Formula; System; Functional; Remark; Result
otherwise H-covered Si(110); reaction Si2Cl6(g) → Si2Cl5* + Cl* (dissociative adsorption) at two bonded surface atoms (bare Si and bare Si), 1.25 nm² cell; RPBE//r²SCAN+rVV10; r2SCAN+rVV10 missed its lab check on barriers; "E(TS) − E(adsorbed reactants) 0.55 eV; TS energy relative to isolated reactants 0.81 eV; reverse activation energy 1.63 eV; overall reaction barrier, taken as the largest uphill energy difference from any earlier to any later state 0.81 eV"
bare alpha-quartz SiO2 (0001) with bridging-oxygen (siloxane) termination; reaction BCl3 → BCl2* + Cl* (dissociative adsorption), lateral cell size 1.44 nm²; r²SCAN+rVV10; "this method missed its lab check on barriers; may be largely strain"; "E(TS) − E(adsorbed reactants) 3.50 eV; TS energy relative to isolated reactants 3.16 eV; reverse activation energy 0.45 eV; overall reaction barrier, taken as the largest uphill energy difference from any earlier to any later state 3.50 eV"
fluorinated α-Al2O3(0001), with 15.3 F per nm²; ligand transfer F* + SiCl3(CH3) → Cl* + SiFCl2(CH3), which hands Cl to a top Al atom (originally bonded to 3 O and 3 F), 1.37 nm² cell; RPBE//r²SCAN+rVV10; "r2SCAN+rVV10 missed its lab check on barriers; a higher saddle may lie on the way; a surface atom is also pulled from its site"; "forward activation barrier starting from the adsorbed reactant 2.40 eV; transition state energy with respect to the separated reactants 2.58 eV; reverse reaction barrier with the products still adsorbed 0.87 eV; overall activation energy with desorption included, taken as the largest climb from any state to a later one 2.58 eV"
Cl-terminated Si(001)-(2×1); reaction SiCl2(g) + Cl* → SiCl3* (insertion in a surface bond) at a surface Ge atom next to Ge, lateral cell area of 2.36 nm²; HSE06-D3(BJ)//r²SCAN+rVV10; not checked against measurements; "surface reaction barrier from the adsorbed reactant, E_act 0.20 eV; ETS relative to separated reactants -0.21 eV; reverse activation energy 1.90 eV; energetic span of the reaction path (largest rise from any state to a later one) 0.20 eV"